Computed values

r²SCAN-D4//ωB97X-D3(BJ) run on unimolecular decomposition of AlHF(g) to AlF(g) and H(g) (remark: not checked against measurements) finished: bond dissociation energy at 0 K = 1.64 eV
PBE0-D3(BJ)/SMD//B3LYP-D4 run on the aqueous cleavage of the Sn-O bond of Sn(OH)3-OSn(OH)3 (a cluster model of SnO2) by OH⁻, no further explicit waters, etchant at 1 mol/L, hydrolysis (remark: this method missed its lab check; the metal has fewer neighbors than in many solids, so may react far more easily than its film; the metal may hold too few waters; with so few waters the separated reactants lie too high, so the etchant seems too reactive; ωB97M-V's barriers on metals are below measured ones; forms with a further bridge, which can be much lower, were left out) finished: Δ‡G at 25 °C (greatest increase from the reactants or any preceding local minimum) = 91.2 kJ mol⁻¹, lg(k/s⁻¹) per bond from Eyring theory at 25 °C and c(etchant) = 1 mol/L = -3.2